Computed values

Cu2 La1 Sn1 (space group P63/mmc, #194) was studied in DFT (r2SCAN), where its shortest Cu–Sn distance equals 2.71 Å and its shortest La–Cu distance equals 3.05 Å.
Ca1 Cu1 Ga2 (space group R-3m, #166) was studied in DFT (r2SCAN), where its shortest Cu–Ga distance equals 2.48 Å and its shortest Ca–Ga distance equals 3.13 Å.
Cu1 F8 Hg2 Sr1 (space group P-1, #2) was studied in r2SCAN+U, where its shortest Cu–F distance equals 1.88 Å, its shortest Hg–F distance equals 2.25 Å and its shortest Sr–F distance equals 2.39 Å.
Ac2 Br2 Cd1 N2 (space group C2/m, #12) was studied in r2SCAN+rVV10, where its shortest Cd–N distance equals 2.04 Å, its shortest Ac–N distance equals 2.45 Å and its shortest Cd–Br distance equals 3.39 Å.
Within r2SCAN+U, Bi2 Cr1 O6 Pa1 (space group P1, #1) is found to have a shortest Cr–O distance of 1.95 Å, a shortest Pa–O distance of 2.05 Å and a shortest Bi–O distance of 2.13 Å.
Ag1 Ba3 Sr6 (space group P21/m, #11) was studied in DFT (r2SCAN), where its shortest Sr–Ag distance equals 3.35 Å, its shortest Ba–Ag distance equals 3.48 Å and its shortest Ba–Sr distance equals 3.89 Å.
Within DFT (r2SCAN), Y4Mg5Zr (space group P4/mmm) is found to have a shortest Mg–Zr distance of 3.12 Å and a shortest Y–Mg distance of 3.27 Å.
C18H20CuN6O8 (space group P-1, #2) was studied in r2SCAN+rVV10, where its shortest O–H distance equals 0.98 Å, its shortest C–H distance equals 1.08 Å, its shortest C–O distance equals 1.26 Å, its shortest C–N distance equals 1.32 Å, its nearest-neighbour C–C distance equals 1.38 Å and its shortest Cu–N distance equals 1.97 Å.
Within r2SCAN+U+rVV10, Br12 Hg1 Mn5 (space group C2/m, #12) is found to have a shortest Mn–Br distance of 2.70 Å and a shortest Hg–Br distance of 2.81 Å.
Within DFT (r2SCAN), Cr4 Nb1 Zr1 (space group F-43m, #216) is found to have a nearest-neighbour Cr–Cr distance of 2.47 Å, a shortest Nb–Cr distance of 2.90 Å and a shortest Zr–Cr distance of 2.91 Å.
Within r2SCAN+rVV10, Ga3 I8 Sr1 Tl3 (space group R-3m, #166) is found to have a shortest Ga–I distance of 3.27 Å, a shortest Sr–I distance of 3.29 Å and a shortest Tl–I distance of 3.46 Å.
Mo7 Ta1 (space group Cmmm, #65) was studied in DFT (r2SCAN), where its nearest-neighbour Mo–Mo distance equals 2.73 Å and its shortest Ta–Mo distance equals 2.74 Å.
Within r2SCAN+rVV10, Cr2TaSe6 (space group C2/m) is found to have a shortest Cr–Se distance of 2.49 Å and a shortest Ta–Se distance of 2.55 Å.
Co3 Cs2 F12 Fe1 (space group R-3m, #166) was studied in r2SCAN+U, where its shortest Fe–F distance equals 1.93 Å, its shortest Co–F distance equals 1.97 Å and its shortest Cs–F distance equals 3.14 Å.
Within DFT (r2SCAN), TbPdSb (space group P63/mmc) is found to have a shortest Pd–Sb distance of 2.62 Å and a shortest Tb–Pd distance of 3.25 Å.
Within DFT (r2SCAN), Pt2 Sn2 Sr3 (space group Pbcm, #57) is found to have a shortest Pt–Sn distance of 2.74 Å, a shortest Sr–Pt distance of 3.10 Å and a shortest Sr–Sn distance of 3.26 Å.
Within DFT (r2SCAN), Ba3 Ca1 N6 P2 (space group P-3m1, #164) is found to have a shortest P–N distance of 1.58 Å, a shortest Ca–N distance of 2.46 Å and a shortest Ba–N distance of 2.74 Å.
Within r2SCAN+rVV10, Ba1 Ge1 K2 Se4 (space group I-42m, #121) is found to have a shortest Ge–Se distance of 2.39 Å, a shortest Ba–Se distance of 3.19 Å and a shortest K–Se distance of 3.19 Å.
Within r2SCAN+rVV10, C14H22Cl4N4 (space group P-1) is found to have a shortest H–N distance of 1.05 Å, a shortest C–H distance of 1.08 Å, a nearest-neighbour C–C distance of 1.38 Å and a shortest H–Cl distance of 1.98 Å.
Within DFT (r2SCAN), Ni1 Rh1 Y2 (space group P4/mmm, #123) is found to have a shortest Y–Ni distance of 2.94 Å and a shortest Y–Rh distance of 2.94 Å.
Within r2SCAN+rVV10, Bi3 Np1 Se8 Tl3 (space group R-3m, #166) is found to have a shortest Np–Se distance of 2.85 Å, a shortest Bi–Se distance of 2.94 Å and a shortest Tl–Se distance of 3.24 Å.
Within DFT (r2SCAN), TaNiRhGa (space group I-4m2) is found to have a shortest Ni–Ga distance of 2.66 Å, a shortest Ta–Ni distance of 2.66 Å and a shortest Ta–Rh distance of 2.66 Å.
Within DFT (r2SCAN), Ca4In2Ga (space group R-3m) is found to have a shortest Ca–In distance of 3.24 Å and a shortest Ca–Ga distance of 3.25 Å.
MgIn5Te8 (space group C2) was studied in r2SCAN+rVV10, where its shortest In–Te distance equals 2.81 Å and its shortest Mg–Te distance equals 2.81 Å.
O1 Se1 Zr1 (space group P213, #198) was studied in DFT (r2SCAN), where its shortest Zr–O distance equals 2.12 Å and its shortest Zr–Se distance equals 2.67 Å.
Bi1 La8 Si5 (space group I-4, #82) was studied in DFT (r2SCAN), where its shortest La–Si distance equals 3.05 Å and its shortest La–Bi distance equals 3.25 Å.
Ge3 Ir4 La2 Li1 (space group P-4m2, #115) was studied in DFT (r2SCAN), where its shortest Ir–Ge distance equals 2.48 Å, its shortest Li–Ir distance equals 2.55 Å and its shortest La–Ir distance equals 3.15 Å.
VCo5Al4 (space group P4/mmm) was studied in DFT (r2SCAN), where its shortest Co–Al distance equals 2.46 Å and its shortest V–Co distance equals 2.46 Å.
F5 Mo1 N2 (space group Immm, #71) was studied in r2SCAN+U+rVV10, where its nearest-neighbour N–N distance equals 1.09 Å and its shortest Mo–F distance equals 1.84 Å.
Within DFT (r2SCAN), Ag1 Cl6 Na1 Os1 (space group P-31c, #163) is found to have a shortest Os–Cl distance of 2.35 Å, a shortest Na–Cl distance of 2.72 Å and a shortest Ag–Cl distance of 2.76 Å.
Within r2SCAN+U, Bi1 Co1 Li4 O6 (space group C2, #5) is found to have a shortest Co–O distance of 1.93 Å, a shortest Li–O distance of 1.97 Å and a shortest Bi–O distance of 2.09 Å.
NH4B6PO10(OH)4·H2O (space group P-1, #2) was studied in r2SCAN+rVV10, where its shortest H–O distance equals 0.97 Å, its shortest N–H distance equals 1.03 Å, its shortest B–O distance equals 1.35 Å and its shortest P–O distance equals 1.52 Å.